DFT results

[PBEsol] rhombohedral BTO in R3m, -0.8% strain applied along the [0001] axis (remark: doubtful): harmonic average of the effective mass of holes over crystal directions = 1.299 m0
[PBE] ordered Mg0.2Zn0.8S in R3m, +3% (0001) biaxial strain: harmonic average of the effective mass of holes over crystal directions = 0.485 m0
[PBE] YSc2In2N5 in Cm: harmonic average of the effective mass of holes over crystal directions = 0.512 m0
[PBEsol] InGa2BN4 in Cm, P = 10 GPa: harmonic average of the effective mass of holes over crystal directions = 0.480 m0
[PBEsol] HfSnPt2S8 in C2/m, fixed TiSnPt2S8 cell (remark: doubtful): harmonic average of the effective mass of holes over crystal directions = 0.714 m0
[PBE+D3(BJ)] Hf2ZrS5Se in P3m1, -0.75% (0001) biaxial strain (remark: doubtful: the gap is so narrow that the bands may be inverted): harmonic average of the effective mass of holes over crystal directions = 0.299 m0
[r²SCAN] ScGe2SbS5 in P3m1: harmonic average of the effective mass of holes over crystal directions = 0.808 m0
[r²SCAN] ZrTi3O8 in P-4m2, at 16 GPa (remark: doubtful): harmonic average of the effective mass of holes over crystal directions = 1.679 m0